crystal  space group  system  theory  remark  result
GeSe2  Fdd2  Sb at the Ge position (SbGe) (site 1 of 2), sublattice concentration 1/12  PBEsol  -  substitution energy 0.71 eV
B31 NiSi  -  Ge at the Si position (GeSi), sublattice concentration 1/16  PBE  doubtful: the k-mesh, or the interpolation on it, may be too coarse  lattice constant a 5.168 Å; lattice constant b 3.394 Å; lattice constant c 5.615 Å
PbAl2SnO6  R3  neutral Al-on-Pb antisite, 40-atom cell, from the pure elements  PBEsol  -  formation energy -2.36 eV
NbW  Cmme  (110) facet, film 9.2 angstroms in thickness  PBE  -  mean distance to the nearest neighbour 2.659 Å; distance between the film's outermost nuclei 7.794 Å; shortest distance between two atoms 2.539 Å
AlAsGaP  R3m  Fe at the Ga position (FeGa), sublattice concentration 1/7  B3LYP  -  computed widest gap near the Fermi level 1.933 eV; computed gap between filled and empty levels 1.933 eV; net spin moment of the cell 5 μB; largest spin moment on one atom 3.516 μB
Al3As8Ga5  P3m1  Ge at the Ga position (GeGa) (site 5 of 5), sublattice concentration 1/15  PBE  -  lattice constant a 4.076 Å; lattice constant c 26.67 Å; mean distance from the doped site to its 4 nearest neighbours 2.530 Å; change in volume per atom 0.708 %
GeSe2Sn  Pmc21  isolated sheet, layer number N = 1  rev-vdW-DF2  doubtful  electron affinity 3.85 eV
ClF3Sr2  R3m  (11-20) facet, film 6.3 angstroms in thickness  PBE  -  electron affinity 1.40 eV
CSi7  Amm2  neutral Si on the C site (SiC), 32 atoms/cell  PBEsol  -  density of states within about 0.4 eV of the Fermi level 0.110 states/eV per atom
InGa3Te2Se2  P3m1  As substituting for Se (site 1 of 2), 12.5% As  PBE+D3(BJ)  -  lattice constant a 4.000 Å; lattice constant c 16.03 Å; mean distance from the doped site to its 3 nearest neighbours 2.480 Å; change in volume per atom -1.387 %
AlGaIn3P5  R3m  (11-20) facet, film 6.1 angstroms in thickness  r2SCAN  -  ionization potential 5.60 eV
AuCuSn2  -  (10-10) film, about 7 Å thick  RPBE+D3  doubtful  density of states within about 0.2 eV of the Fermi level 0.535 states/eV per atom